Relaxed structures from a DFT study of interstitial H near the interface of Al2O3 on 4H-SiC(0001)

They can include metastable forms and reference structures, such as a clean host or a free molecule. Learned potentials proposed many of the starting structures, and made any amorphous part.

A periodic cell (Al50C75H5O81Si75, net moment 1 μB), relaxed in r2SCAN:
286
Lattice="11.0974 0 0 -0.4268 11.0892 0 0.2194 0.2714 24.2736" pbc="T T T"
C 8.172 0.782 0.118
C 4.269 4.399 0.14
C 5.582 9.635 0.123
C 10.316 3.061 0.222
C 7.304 3.723 0.212
C 6.487 6.625 0.187
C 3.403 7.48 0.207
C 0.429 8.181 0.211
C 8.683 8.896 0.215
C 2.571 10.457 0.237
C 0.048 0.074 0.286
C 5.164 1.497 0.309
C 2.201 2.313 0.37
C 1.283 5.211 0.376
C 9.453 5.957 0.427
Si 4.727 6.155 0.693
Si 6.889 8.386 0.719
Si 6.478 0.25 0.786
Si 8.597 2.502 0.792
Si 5.596 3.248 0.833
Si 3.911 9.185 0.819
Si 8.991 10.662 0.845
Si 0.448 1.82 0.883
Si 7.722 5.428 0.891
Si 1.695 6.991 0.858
Si 0.865 9.877 0.872
Si 3.481 1.046 0.967
Si 2.632 4.031 0.993
Si 9.901 7.679 0.983
Si 10.697 4.718 1.053
C 4.716 6.146 2.648
C 6.462 0.273 2.719
C 8.591 2.505 2.728
C 5.595 3.248 2.747
Si 5.188 7.927 2.664
C 6.964 8.438 2.656
C 3.851 9.215 2.714
C 3.466 1.036 2.818
C 0.484 1.787 2.78
C 2.611 4.006 2.844
C 7.721 5.457 2.787
C 1.752 6.95 2.773
C 9.877 7.688 2.84
C 0.907 9.907 2.771
C 9.018 10.652 2.75
C 10.71 4.724 2.885
Si 1.75 0.539 3.415
Si 9.862 1.286 3.393
Si 6.883 2.008 3.363
Si 3.905 2.768 3.43
Si 8.987 4.219 3.434
Si 6.01 4.975 3.386
Si 3.044 5.74 3.414
Si 8.155 7.188 3.407
Si 2.184 8.675 3.406
Si 10.293 9.425 3.415
Si 7.313 10.145 3.374
Si 4.337 10.886 3.405
Si 0.904 3.494 3.461
Si 0.057 6.463 3.459
H 5.149 7.935 4.461
C 1.754 0.541 5.308
C 9.863 1.287 5.298
C 6.874 2.013 5.278
C 3.895 2.76 5.318
C 0.906 3.496 5.338
C 8.998 4.233 5.323
C 6.009 4.987 5.294
C 3.046 5.73 5.315
C 0.055 6.46 5.339
C 8.147 7.2 5.307
C 2.191 8.675 5.309
C 10.294 9.425 5.307
C 7.302 10.141 5.284
C 4.319 10.883 5.303
C 5.168 7.936 5.551
Si 6.453 0.287 5.92
Si 3.463 1.033 5.931
Si 0.474 1.769 5.941
Si 8.573 2.508 5.932
Si 5.606 3.253 5.926
Si 2.616 3.995 5.944
Si 7.72 5.474 5.934
Si 9.863 7.698 5.935
Si 0.904 9.906 5.937
Si 9.008 10.65 5.925
Si 10.714 4.729 5.951
Si 4.737 6.182 5.998
Si 1.763 6.952 5.953
Si 6.905 8.437 5.988
Si 3.868 9.19 5.997
C 6.443 0.285 7.811
C 3.462 1.036 7.819
C 0.478 1.768 7.826
C 8.569 2.51 7.823
C 5.608 3.259 7.818
C 2.615 3.994 7.832
C 10.716 4.729 7.834
C 7.732 5.48 7.819
C 1.761 6.943 7.84
C 9.864 7.7 7.816
C 0.907 9.898 7.826
C 9.005 10.651 7.814
C 4.743 6.199 7.871
C 6.885 8.432 7.863
C 3.875 9.179 7.875
Si 5.175 1.531 8.438
Si 10.281 2.995 8.447
Si 10.72 11.126 8.446
Si 8.139 0.781 8.451
Si 2.189 2.269 8.457
Si 7.31 3.769 8.467
Si 4.323 4.476 8.475
Si 1.329 5.216 8.47
Si 9.438 5.98 8.457
Si 6.461 6.697 8.491
Si 3.46 7.441 8.49
Si 0.474 8.17 8.465
Si 8.587 8.928 8.473
Si 5.596 9.659 8.493
Si 2.6 10.414 8.486
C 8.116 0.776 10.348
C 5.173 1.544 10.312
C 10.268 2.982 10.33
C 9.455 5.997 10.329
C 8.577 8.934 10.346
C 10.724 11.113 10.331
C 2.194 2.275 10.368
C 7.318 3.79 10.384
C 4.323 4.476 10.365
C 1.329 5.201 10.375
C 6.465 6.694 10.376
C 3.453 7.436 10.385
C 0.482 8.159 10.361
C 5.584 9.649 10.396
C 2.602 10.423 10.386
Si 0.471 1.758 10.916
Si 8.55 2.498 10.911
Si 5.618 3.258 10.945
Si 8.995 10.654 10.929
Si 6.403 0.291 11
Si 3.483 1.063 10.977
Si 2.618 3.996 10.968
Si 10.691 4.723 10.954
Si 4.76 6.209 10.978
Si 1.747 6.914 10.987
Si 9.859 7.716 10.983
Si 6.875 8.417 11.025
Si 3.873 9.162 10.986
Si 0.9 9.879 10.971
Si 7.789 5.53 11.055
H 0.502 1.711 12.391
O 10.592 4.673 12.538
H 4.724 6.179 12.469
O 6.178 0.35 12.631
O 8.425 2.443 12.571
O 5.603 3.193 12.616
O 2.76 4.014 12.649
O 9.751 7.891 12.637
O 6.913 8.278 12.623
O 3.748 9.256 12.639
O 0.877 9.682 12.616
O 9.07 10.742 12.562
O 3.626 1.156 12.653
O 8.022 5.683 12.689
O 1.824 6.867 12.652
Al 4.245 10.836 13.497
Al 3.996 2.904 13.584
Al 8.125 7.432 13.579
Al 9.344 4.141 13.662
Al 2.001 8.493 13.696
Al 10.173 9.446 13.709
Al 9.565 1.066 13.761
Al 6.902 2.37 13.767
Al 2.547 5.441 13.938
O 10.319 2.647 14.134
O 10.494 11.144 14.412
O 7.962 1.039 14.617
O 5.131 1.951 14.65
O 7.733 3.779 14.606
O 8.701 8.921 14.63
O 2.709 10.167 14.614
O 3.93 4.41 14.738
O 2.876 7.105 14.739
O 0.464 8.753 14.791
O 2.043 1.729 14.871
Al 1.106 11.102 14.878
O 1.258 4.583 14.966
Al 0.699 2.839 15.051
O 9.755 5.26 15.052
O 5.154 10.461 15.143
O 7.61 6.834 15.248
Al 7.929 5.15 15.739
Al 6.684 11.188 15.784
Al 0.128 5.521 15.984
Al 3.825 9.627 16.077
Al 8.138 8.395 16.23
Al 4.739 1.397 16.264
Al 4.44 4.419 16.422
Al 2.843 7.181 16.498
O 10.95 2.415 16.624
O 0.981 6.904 16.65
Al 0.37 8.63 16.616
O 0.588 10.706 16.613
O 6.231 4.403 16.761
O 4.532 8.012 16.827
O 6.399 1.392 16.9
O 2.316 8.903 16.864
O 7.365 10.023 16.901
O 3.472 11.136 17.035
O 4.054 2.799 17.141
O 9.696 8.462 17.157
O 8.883 5.083 17.32
O 3.254 5.553 17.273
Al 0.224 0.972 17.557
O 0.336 4.721 17.637
Al 6.844 2.962 17.692
Al 10.028 3.59 17.745
O 7.284 7.455 17.72
Al 1.913 10.472 17.858
O 8.523 2.64 18.081
Al 5.621 7.786 18.214
O 1.838 1.137 18.365
Al 1.868 5.193 18.409
Al 8.647 6.5 18.362
O 9.644 11.24 18.525
Al 3.275 2.144 18.582
O 0.576 9.079 18.597
Al 7.114 10.324 18.681
O 5.532 9.499 18.876
Al 9.896 9.1 18.979
O 10.626 2.627 19.218
O 2.373 3.583 19.203
Al 9.142 1.476 19.392
O 6.158 3.467 19.355
O 9.828 7.254 19.428
O 2.658 10.051 19.376
O 4.599 1.203 19.461
O 5.355 6.466 19.52
O 7.364 0.824 19.551
O 8.175 9.3 19.599
O 1.679 6.451 19.683
Al 4.292 10.484 19.654
O 8.133 5.521 19.762
Al 1.771 8.421 19.81
Al 6.472 5.124 19.937
Al 1.004 2.849 20.098
Al 5.918 2.049 20.446
O 3.399 8.154 20.537
Al 9.431 6.287 20.921
O 10.209 9.739 20.892
O 1.505 1.376 21.02
Al 4.405 6.905 21.065
O 9.615 1.188 21.194
O 0.668 4.182 21.182
Al 1.5 5.811 21.427
Al 8.541 9.194 21.388
O 4.519 10.339 21.417
Al 11.148 0.279 21.479
O 1.357 9.051 21.502
O 4.409 2.553 21.588
O 3.41 5.468 21.586
O 11.015 6.827 21.745
O 8.287 7.41 21.704
O 7.195 2.341 21.791
O 6.445 5.147 21.772
O 5.721 7.889 21.852
O 7.297 10.367 21.948
O 9.243 4.688 22.016
Al 3.021 9.337 21.992
Al 2.966 1.442 22.103
Al 8.264 0.953 22.376
Al 5.774 9.619 22.443
Al 7.649 3.958 22.519
Al 6.888 6.786 22.541
Al 0.017 8.489 22.543
Al 3.921 4.052 22.595
Al 10.838 4.194 22.733
O 3.451 7.987 23.049
O 2.723 10.956 22.986
O 0.384 0.381 23.134
O 9.414 9.159 23.082
O 2.586 2.807 23.166
O 1.228 5.243 23.22
H 5.356 1.762 23.488
H 9.724 6.275 23.613

A periodic cell (Al50C75H5O81Si75, charge -1), relaxed in r2SCAN:
286
Lattice="11.0974 0 0 -0.4268 11.0892 0 0.2194 0.2714 24.2736" pbc="T T T"
C 8.181 0.782 0.121
C 4.276 4.405 0.142
C 3.394 7.459 0.147
C 5.593 9.666 0.086
C 10.319 3.056 0.227
C 7.309 3.715 0.222
C 6.508 6.609 0.172
C 0.433 8.172 0.224
C 8.674 8.886 0.214
C 2.59 10.435 0.246
C 0.053 0.067 0.287
C 5.167 1.5 0.313
C 2.206 2.305 0.376
C 1.288 5.201 0.382
C 9.46 5.949 0.433
Si 4.744 6.193 0.707
Si 6.836 8.372 0.739
Si 6.48 0.249 0.777
Si 8.601 2.496 0.798
Si 5.594 3.251 0.837
Si 3.965 9.127 0.817
Si 8.992 10.649 0.842
Si 0.453 1.813 0.886
Si 7.725 5.424 0.889
Si 1.706 6.982 0.856
Si 0.879 9.872 0.873
Si 3.489 1.029 0.966
Si 2.645 4.027 0.994
Si 9.895 7.677 0.986
Si 10.703 4.713 1.059
Si 5.191 7.917 2.543
C 6.465 0.265 2.72
C 8.595 2.501 2.734
C 4.72 6.121 2.664
C 6.98 8.437 2.677
C 3.844 9.216 2.72
C 3.469 1.034 2.819
C 0.487 1.781 2.784
C 5.6 3.24 2.752
C 2.614 4 2.847
C 7.724 5.454 2.792
C 1.764 6.945 2.772
C 9.883 7.682 2.844
C 0.906 9.902 2.773
C 9.021 10.65 2.751
C 10.715 4.719 2.891
Si 1.756 0.532 3.412
Si 9.865 1.28 3.391
Si 6.884 1.998 3.361
Si 3.91 2.764 3.427
Si 8.988 4.217 3.435
Si 6.008 4.971 3.387
Si 3.06 5.733 3.415
Si 8.156 7.191 3.408
Si 2.197 8.677 3.402
Si 10.293 9.42 3.411
Si 7.316 10.132 3.373
Si 4.335 10.873 3.398
Si 0.91 3.489 3.459
Si 0.067 6.46 3.455
H 5.162 7.934 4.45
C 1.758 0.536 5.31
C 9.867 1.282 5.301
C 6.878 2.009 5.282
C 3.9 2.757 5.32
C 0.911 3.491 5.341
C 9.004 4.229 5.328
C 6.016 4.982 5.302
C 3.048 5.725 5.321
C 0.06 6.456 5.34
C 8.152 7.194 5.314
C 2.192 8.67 5.313
C 10.297 9.421 5.309
C 7.306 10.14 5.29
C 4.324 10.881 5.305
C 5.172 7.932 5.537
Si 6.456 0.283 5.919
Si 3.469 1.028 5.927
Si 0.478 1.765 5.939
Si 8.576 2.504 5.93
Si 5.61 3.251 5.924
Si 2.621 3.993 5.942
Si 10.719 4.726 5.948
Si 7.725 5.471 5.934
Si 9.866 7.694 5.933
Si 0.908 9.9 5.934
Si 9.01 10.646 5.923
Si 4.744 6.185 5.99
Si 1.768 6.949 5.951
Si 6.902 8.432 5.982
Si 3.876 9.182 5.988
C 6.446 0.282 7.815
C 3.464 1.033 7.821
C 0.481 1.765 7.829
C 8.572 2.507 7.826
C 5.611 3.255 7.821
C 2.619 3.99 7.835
C 10.72 4.726 7.837
C 7.736 5.476 7.824
C 1.764 6.941 7.843
C 9.868 7.697 7.819
C 0.909 9.895 7.828
C 9.008 10.648 7.817
C 4.747 6.196 7.872
C 6.889 8.429 7.864
C 3.878 9.176 7.875
Si 8.141 0.778 8.45
Si 5.178 1.527 8.438
Si 10.284 2.992 8.446
Si 10.723 11.123 8.445
Si 2.192 2.266 8.456
Si 7.312 3.765 8.467
Si 4.327 4.474 8.473
Si 1.333 5.214 8.469
Si 9.442 5.977 8.456
Si 6.464 6.695 8.489
Si 3.465 7.439 8.488
Si 0.477 8.168 8.464
Si 8.589 8.924 8.471
Si 5.599 9.655 8.491
Si 2.604 10.41 8.483
C 8.118 0.773 10.35
C 5.175 1.542 10.315
C 10.27 2.981 10.332
C 9.458 5.995 10.331
C 8.58 8.932 10.348
C 10.725 11.111 10.333
C 2.196 2.273 10.371
C 7.319 3.788 10.387
C 4.325 4.473 10.367
C 1.331 5.199 10.377
C 6.468 6.691 10.378
C 3.456 7.435 10.387
C 0.485 8.157 10.363
C 5.586 9.647 10.399
C 2.604 10.421 10.387
Si 0.473 1.755 10.916
Si 8.551 2.495 10.91
Si 5.619 3.256 10.946
Si 8.997 10.652 10.928
Si 6.404 0.289 11.001
Si 3.485 1.062 10.977
Si 2.62 3.994 10.968
Si 10.694 4.722 10.954
Si 4.763 6.206 10.977
Si 1.75 6.912 10.988
Si 9.861 7.715 10.984
Si 6.877 8.414 11.025
Si 3.874 9.16 10.987
Si 0.902 9.878 10.97
Si 7.792 5.528 11.054
H 0.503 1.709 12.391
O 10.596 4.676 12.539
H 4.726 6.175 12.47
O 6.177 0.349 12.633
O 8.422 2.44 12.572
O 5.602 3.193 12.619
O 9.752 7.891 12.64
O 6.914 8.274 12.624
O 3.748 9.256 12.641
O 0.877 9.682 12.617
O 9.068 10.741 12.563
O 3.627 1.157 12.655
O 2.761 4.015 12.651
O 8.028 5.678 12.691
O 1.825 6.867 12.655
Al 4.243 10.836 13.498
Al 3.993 2.905 13.585
Al 8.127 7.432 13.582
Al 9.34 4.152 13.659
Al 2 8.499 13.699
Al 10.169 9.45 13.71
Al 9.562 1.071 13.757
Al 6.901 2.373 13.768
Al 2.546 5.447 13.939
O 10.315 2.653 14.128
O 10.49 11.15 14.409
O 7.96 1.042 14.618
O 7.732 3.783 14.607
O 8.698 8.921 14.631
O 2.706 10.173 14.614
O 5.128 1.953 14.653
O 3.93 4.415 14.741
O 2.875 7.111 14.744
O 0.462 8.763 14.794
O 2.037 1.736 14.866
Al 1.101 11.107 14.881
Al 0.694 2.847 15.046
O 1.256 4.59 14.965
O 9.755 5.265 15.051
O 5.154 10.46 15.143
O 7.606 6.834 15.246
Al 7.926 5.153 15.744
Al 6.679 11.194 15.786
Al 0.126 5.527 15.988
Al 3.825 9.631 16.082
Al 8.128 8.398 16.233
Al 4.737 1.407 16.27
Al 4.438 4.427 16.427
Al 2.839 7.189 16.503
O 10.943 2.428 16.616
O 0.977 6.913 16.647
Al 0.363 8.636 16.623
O 0.581 10.721 16.613
O 6.23 4.406 16.762
O 4.526 8.015 16.838
O 6.398 1.401 16.899
O 2.313 8.913 16.862
O 7.359 10.027 16.898
O 3.469 11.143 17.029
O 4.05 2.808 17.145
O 9.687 8.466 17.155
O 8.887 5.098 17.319
O 3.248 5.558 17.276
Al 0.217 0.992 17.562
O 0.339 4.729 17.639
Al 6.838 2.969 17.708
Al 10.027 3.601 17.746
O 7.267 7.455 17.719
Al 1.906 10.485 17.855
O 8.52 2.661 18.089
Al 5.608 7.789 18.24
O 1.838 1.151 18.355
Al 1.869 5.198 18.422
Al 8.635 6.509 18.369
O 9.628 11.251 18.506
Al 3.275 2.152 18.592
O 0.57 9.079 18.584
Al 7.111 10.33 18.682
O 5.523 9.513 18.869
Al 9.891 9.111 18.982
O 10.638 2.621 19.201
O 2.371 3.589 19.209
Al 9.138 1.482 19.394
O 6.145 3.478 19.36
O 9.826 7.254 19.428
O 2.637 10.078 19.381
O 7.365 0.833 19.54
O 4.601 1.207 19.455
O 5.341 6.483 19.549
O 8.164 9.291 19.587
O 1.67 6.455 19.69
Al 4.279 10.484 19.659
O 8.12 5.524 19.76
Al 1.76 8.428 19.809
Al 6.454 5.139 19.953
Al 1.001 2.853 20.105
Al 5.906 2.06 20.459
O 3.403 8.175 20.499
O 10.198 9.774 20.844
Al 9.427 6.287 20.924
O 1.504 1.379 21.014
Al 4.372 6.935 21.129
O 9.617 1.214 21.192
O 0.656 4.184 21.183
Al 1.499 5.807 21.44
Al 8.556 9.199 21.383
O 4.518 10.341 21.414
Al 11.143 0.286 21.48
O 1.339 9.046 21.496
O 4.402 2.549 21.587
O 3.4 5.453 21.579
O 11.012 6.821 21.749
O 8.283 7.418 21.688
O 7.192 2.348 21.79
O 6.442 5.152 21.777
O 5.72 7.909 21.867
O 7.317 10.383 21.922
O 9.238 4.69 22.014
Al 3.009 9.341 21.989
Al 2.958 1.437 22.111
Al 8.268 0.964 22.383
Al 5.795 9.649 22.435
Al 7.642 3.967 22.532
Al 6.892 6.796 22.544
Al 3.921 4.05 22.608
Al 0.034 8.463 22.576
Al 10.831 4.195 22.741
O 3.386 7.908 22.973
O 2.71 10.946 22.974
O 0.381 0.396 23.132
O 9.435 9.156 23.065
O 2.582 2.803 23.168
O 1.225 5.238 23.224
H 5.357 1.761 23.492
H 9.726 6.268 23.619

A periodic cell (Al50C75H5O81Si75, charge -1), relaxed in r2SCAN:
286
Lattice="11.0974 0 0 -0.4268 11.0892 0 0.2194 0.2714 24.2736" pbc="T T T"
C 8.181 0.773 0.113
C 10.324 3.058 0.209
C 7.313 3.721 0.205
C 4.281 4.404 0.157
C 6.49 6.628 0.206
C 0.446 8.181 0.202
C 8.69 8.89 0.239
C 5.589 9.601 0.167
C 0.062 0.067 0.283
C 5.174 1.487 0.302
C 3.435 7.483 0.264
C 2.592 10.448 0.284
C 2.212 2.309 0.369
C 1.295 5.21 0.368
C 9.463 5.957 0.419
Si 4.743 6.151 0.745
Si 6.487 0.239 0.797
Si 8.606 2.497 0.788
Si 5.606 3.238 0.837
Si 6.907 8.375 0.766
Si 9.005 10.659 0.85
Si 0.455 1.819 0.877
Si 7.733 5.424 0.896
Si 1.71 6.987 0.863
Si 3.931 9.175 0.904
Si 0.876 9.874 0.885
Si 3.492 1.046 0.98
Si 2.639 4.027 0.998
Si 10.707 4.717 1.048
Si 9.922 7.677 0.986
C 6.474 0.269 2.709
C 8.599 2.499 2.718
C 5.602 3.234 2.741
C 4.744 6.177 2.668
C 6.938 8.412 2.673
C 9.029 10.646 2.746
C 3.473 1.03 2.818
C 0.486 1.79 2.761
C 2.62 4 2.841
C 7.737 5.446 2.78
C 1.759 6.942 2.762
C 9.896 7.688 2.835
C 3.913 9.162 2.784
C 0.923 9.905 2.769
C 10.72 4.722 2.875
Si 5.232 7.885 3.3
Si 1.749 0.547 3.414
Si 9.869 1.284 3.391
Si 6.892 1.998 3.363
Si 3.91 2.759 3.448
Si 9.001 4.211 3.43
Si 6.024 4.957 3.38
Si 3.055 5.737 3.408
Si 8.18 7.179 3.4
Si 2.197 8.666 3.415
Si 10.309 9.425 3.431
Si 7.321 10.136 3.368
Si 4.351 10.881 3.414
Si 0.911 3.492 3.459
Si 0.072 6.459 3.461
C 5.352 7.767 5.166
C 1.715 0.583 5.279
C 9.858 1.291 5.292
C 6.883 2 5.272
C 3.887 2.763 5.324
C 0.908 3.507 5.333
C 9.013 4.225 5.314
C 6.038 4.939 5.28
C 3.056 5.732 5.302
C 0.074 6.457 5.335
C 8.202 7.18 5.293
C 2.132 8.651 5.277
C 10.297 9.439 5.312
C 7.307 10.136 5.271
C 4.346 10.949 5.27
H 4.603 8.492 5.471
Si 6.455 0.278 5.912
Si 0.464 1.785 5.934
Si 8.573 2.506 5.926
Si 5.604 3.227 5.918
Si 2.623 4.001 5.938
Si 10.722 4.736 5.946
Si 7.738 5.464 5.919
Si 4.776 6.164 5.915
Si 1.778 6.958 5.945
Si 9.895 7.706 5.929
Si 6.932 8.407 5.909
Si 9.009 10.65 5.918
Si 3.422 0.999 5.973
Si 0.938 9.952 5.975
Si 3.376 9.671 6.207
C 6.432 0.292 7.804
C 0.472 1.781 7.827
C 8.567 2.517 7.818
C 5.613 3.266 7.809
C 2.608 4.018 7.826
C 10.715 4.738 7.829
C 7.735 5.484 7.804
C 4.752 6.218 7.807
C 1.76 6.962 7.833
C 9.864 7.702 7.809
C 6.874 8.43 7.801
C 8.989 10.664 7.807
C 3.456 1.103 7.858
C 3.896 9.165 7.915
C 0.85 9.907 7.862
Si 8.126 0.788 8.44
Si 5.165 1.548 8.44
Si 10.278 3.005 8.441
Si 4.325 4.493 8.437
Si 9.437 5.988 8.443
Si 8.578 8.933 8.438
Si 2.578 10.444 8.409
Si 2.183 2.299 8.467
Si 7.309 3.777 8.451
Si 1.328 5.237 8.459
Si 6.457 6.708 8.452
Si 3.471 7.446 8.463
Si 0.463 8.188 8.466
Si 5.597 9.655 8.468
Si 10.698 11.138 8.455
C 8.11 0.788 10.342
C 5.173 1.555 10.315
C 10.261 2.997 10.326
C 4.323 4.491 10.339
C 9.451 6.006 10.32
C 6.462 6.706 10.347
C 8.568 8.942 10.323
C 10.711 11.134 10.339
C 2.181 2.295 10.38
C 7.317 3.802 10.373
C 1.323 5.214 10.368
C 3.45 7.441 10.367
C 0.479 8.169 10.365
C 5.584 9.66 10.382
C 2.591 10.444 10.376
Si 0.461 1.774 10.921
Si 8.547 2.509 10.899
Si 5.617 3.271 10.924
Si 10.687 4.735 10.945
Si 8.987 10.663 10.916
Si 6.399 0.299 10.99
Si 3.474 1.071 10.967
Si 2.617 4.013 10.952
Si 7.783 5.543 11.035
Si 4.759 6.222 10.954
Si 1.746 6.925 10.975
Si 9.854 7.728 10.965
Si 6.867 8.426 11.006
Si 3.859 9.179 10.952
Si 0.901 9.9 10.96
H 0.481 1.728 12.398
H 4.733 6.184 12.448
O 10.59 4.678 12.533
O 6.177 0.356 12.628
O 8.428 2.451 12.566
O 5.613 3.212 12.601
O 2.776 4.034 12.637
O 1.825 6.873 12.645
O 9.741 7.899 12.624
O 6.908 8.281 12.607
O 3.739 9.257 12.619
O 0.865 9.697 12.616
O 9.058 10.739 12.555
O 3.632 1.176 12.656
O 8.011 5.693 12.675
Al 4.237 10.835 13.471
Al 4.023 2.924 13.557
Al 9.344 4.134 13.65
Al 8.118 7.431 13.56
Al 9.56 1.066 13.748
Al 2.009 8.5 13.671
Al 10.163 9.45 13.687
Al 6.9 2.372 13.753
Al 2.549 5.443 13.922
O 10.312 2.645 14.143
O 10.47 11.139 14.42
O 7.96 1.042 14.613
O 5.147 1.982 14.648
O 7.733 3.781 14.599
O 8.698 8.917 14.623
O 2.711 10.156 14.607
O 3.934 4.415 14.731
O 2.879 7.103 14.733
O 0.468 8.772 14.782
O 2.022 1.691 14.893
Al 1.086 11.065 14.866
O 1.264 4.568 14.961
O 9.758 5.255 15.047
Al 0.699 2.82 15.051
O 5.144 10.483 15.142
O 7.613 6.83 15.241
Al 7.94 5.148 15.727
Al 6.686 11.189 15.779
Al 0.133 5.508 15.974
Al 3.819 9.627 16.066
Al 4.74 1.386 16.243
Al 8.143 8.39 16.22
Al 4.441 4.407 16.414
Al 2.841 7.174 16.488
O 10.95 2.405 16.633
O 0.975 6.9 16.633
Al 0.369 8.627 16.603
O 0.583 10.682 16.617
O 6.23 4.397 16.764
O 4.533 8.012 16.822
O 6.397 1.386 16.9
O 2.314 8.893 16.857
O 7.363 10.018 16.897
O 3.467 11.134 17.03
O 4.053 2.786 17.133
O 9.699 8.46 17.156
O 8.885 5.072 17.316
O 3.254 5.545 17.268
Al 0.227 0.952 17.549
O 0.341 4.715 17.635
Al 6.845 2.955 17.689
Al 10.033 3.58 17.75
O 7.288 7.449 17.716
Al 1.916 10.454 17.856
O 8.524 2.634 18.087
Al 5.625 7.779 18.205
O 1.837 1.114 18.371
Al 1.876 5.177 18.408
Al 8.646 6.486 18.357
O 9.649 11.233 18.529
Al 3.28 2.12 18.572
O 0.581 9.07 18.614
Al 7.121 10.313 18.681
O 5.541 9.484 18.883
Al 9.901 9.079 18.982
O 10.628 2.624 19.231
O 2.38 3.564 19.196
Al 9.147 1.467 19.396
O 6.159 3.458 19.356
O 9.829 7.238 19.421
O 2.685 10.015 19.358
O 4.603 1.188 19.467
O 5.358 6.457 19.513
O 7.369 0.811 19.551
O 8.182 9.293 19.605
O 1.694 6.44 19.679
Al 4.305 10.47 19.668
O 8.135 5.511 19.759
Al 1.782 8.42 19.828
Al 6.475 5.115 19.938
Al 1.015 2.834 20.102
Al 5.921 2.043 20.451
O 3.391 8.134 20.587
Al 9.439 6.28 20.92
O 10.21 9.711 20.912
O 1.522 1.361 21.027
Al 4.426 6.892 21.064
O 9.622 1.162 21.195
O 0.681 4.176 21.177
Al 1.512 5.804 21.424
Al 8.532 9.183 21.401
O 4.524 10.325 21.43
Al 11.159 0.26 21.48
O 1.37 9.076 21.517
O 4.425 2.545 21.595
O 3.426 5.462 21.591
O 11.029 6.835 21.731
O 8.292 7.394 21.707
O 7.21 2.333 21.784
O 6.453 5.14 21.774
O 5.74 7.876 21.843
O 9.255 4.684 22.005
Al 3.032 9.327 22.037
O 7.283 10.354 21.961
Al 2.983 1.428 22.123
Al 8.268 0.939 22.38
Al 7.662 3.949 22.517
Al 0.016 8.501 22.542
Al 5.766 9.594 22.48
Al 3.938 4.051 22.609
Al 6.893 6.778 22.559
Al 10.849 4.192 22.729
O 2.763 10.946 23.026
O 0.405 0.351 23.13
O 3.525 8.021 23.105
O 9.397 9.146 23.097
O 2.6 2.808 23.163
O 1.238 5.243 23.209
H 5.367 1.75 23.483
H 9.733 6.278 23.605
